Relaxed structures from a DFT study of gaseous PtMe3(NH2); name: amidotrimethylplatinum

They can include metastable forms and fragments. An ion may have rearranged or come apart. Learned potentials proposed many of the starting structures.

The neutral form of PtMe3(NH2) (3 C, 11 H, 1 N and 1 Pt atoms, singlet), relaxed in ωB97X-D3(BJ):
16
pbc="F F F"
Pt -0.259 -0.525 0.324
C -1.566 0.692 -0.66
H -2.503 0.724 -0.075
H -1.771 0.207 -1.629
H -1.244 1.729 -0.839
C 0.027 1.244 1.31
H -0.899 1.584 1.803
H 0.391 2.063 0.672
H 0.788 1.035 2.082
C 1.28 -0.138 -0.896
H 2.178 -0.024 -0.272
H 1.394 -0.987 -1.584
H 1.081 0.786 -1.456
N 0.265 -2.423 0.385
H -0.186 -3.12 0.963
H 1.025 -2.847 -0.127

The cation of PtMe3(NH2) (3 C, 11 H, 1 N and 1 Pt atoms, charge +1, doublet), relaxed in ωB97X-D3(BJ):
16
pbc="F F F"
Pt 0.282 -0.6 -0.001
C 0.202 0.792 -1.45
H 0.517 1.77 -1.071
H 0.915 0.417 -2.204
H -0.821 0.824 -1.848
C -1.083 0.189 1.245
H -2.046 0.242 0.721
H -0.765 1.175 1.602
H -1.117 -0.534 2.079
C 1.745 0.425 0.925
H 2.664 0.319 0.321
H 1.91 -0.044 1.913
H 1.548 1.496 1.076
N -1.081 -1.885 -0.932
H -1.066 -2.157 -1.918
H -1.806 -2.43 -0.459

The anion of PtMe3(NH2) (3 C, 11 H, 1 N and 1 Pt atoms, charge -1, doublet), relaxed in ωB97X-D3(BJ):
16
pbc="F F F"
Pt 0.177 -0.138 -0.025
C -1.042 1.287 -0.88
H -0.658 1.434 -1.913
H -2.098 0.975 -0.971
H -0.998 2.271 -0.378
C -1.127 -1.653 -0.737
H -1.281 -1.591 -1.834
H -2.133 -1.568 -0.276
H -0.759 -2.679 -0.524
C 1.464 1.401 0.664
H 1.815 2.054 -0.161
H 2.372 1.014 1.173
H 0.947 2.066 1.388
N 1.044 -1.423 1.172
H 1.648 -1.123 1.928
H 0.631 -2.325 1.375

The neutral form of PtMe2(NH2) (2 C, 8 H, 1 N and 1 Pt atoms, doublet), relaxed in ωB97X-D3(BJ):
12
pbc="F F F"
Pt 0.72 -0.236 0.062
C -0.036 -1.073 -1.637
H -0.812 -0.478 -2.125
H 0.768 -1.247 -2.365
H -0.474 -2.049 -1.388
C -1.126 0.295 0.621
H -1.481 1.07 -0.059
H -1.09 0.668 1.646
H -1.777 -0.578 0.562
N 1.593 0.902 1.394
H 1.121 1.674 1.849
H 2.595 1.052 1.44

The cation of PtMe2(NH2) (2 C, 8 H, 1 N and 1 Pt atoms, charge +1, singlet), relaxed in ωB97X-D3(BJ):
12
pbc="F F F"
Pt 0.503 -0.609 0.409
C 0.184 -0.822 -1.534
H -0.382 -0.007 -1.98
H 1.146 -0.968 -2.032
H -0.399 -1.76 -1.541
C -1.308 0.13 0.868
H -1.501 1.019 0.272
H -1.292 0.341 1.938
H -2.006 -0.677 0.629
N 1.486 0.808 1.141
H 1.105 1.739 0.981
H 2.464 0.804 0.85

The anion of PtMe2(NH2) (2 C, 8 H, 1 N and 1 Pt atoms, charge -1, singlet), relaxed in ωB97X-D3(BJ):
12
pbc="F F F"
Pt -0.367 -0.465 0.065
C 1.04 0.26 -1.214
H 0.644 1.103 -1.799
H 1.314 -0.536 -1.921
H 1.963 0.61 -0.729
C 0.154 1.26 1.011
H 0.203 2.144 0.359
H 1.137 1.162 1.495
H -0.585 1.465 1.799
N -1.594 -2.028 0.272
H -2.537 -2.086 -0.09
H -1.372 -2.889 0.753
